1. Hf2CN [P-3m1], (10-10) slab, 5.5 Å film: DFT (LDA) calculated bandgap 0.00 eV
2. ZrBrCl [P4/nmm]: DFT-PBE formation enthalpy -0.87 eV atom⁻¹
3. ordered Hf0.5Ti0.5Si [P21/m]: DFT-PBE density of states within about 0.2 eV of the Fermi energy 0.270 states/eV per atom
4. iron diarsenide [Pnnm], (0 1 0) slab, 12.0 Å film: DFT-PBE (remark: doubtful) surface energy σ 1.27 J m-2